| Formula | Case | Method | Remark | Result |
|---|---|---|---|---|
| interstitial H near SiO2 on the (0001)/(000-1) faces of 4H-SiC, model 3 | SiO2/4H-SiC(0001) Si-face interface 1, 1.4 Å into the amorphous SiO2, neighbours 1 C at q = +1 and 1 C at q = -1 | DFT-HSE06 | one site in one model; its rebonding leaves an atom further out short of a bond | total spin magnetisation in charge state 0 1 μB; shortest interatomic distance from the H atom to a bonded neighbour, C, charge state 0 1.079 angstrom; IAO charge of the H atom, charge state 0 0.20 e; largest atomic Hirshfeld spin population, on Si, charge state 0 0.55 μB |
| Ga dangling bond (backed by two As and one O) with Mg in place of the Ga near the interface of Al2O3 on cation-terminated In0.5Ga0.5As(001) | distance into In0.5Ga0.5As from interface 1: 0.4 Å (upper cation-terminated (001) face of In0.5Ga0.5As, Al2O3 overlayer) | DFT-HSE06 | one site in one model | total spin magnetisation in charge state 0 0.00 μB; shortest interatomic distance from the Mg atom to a bonded neighbour, O, charge state 0 1.888 angstrom; IAO charge of the Mg atom, charge state 0 1.50 e |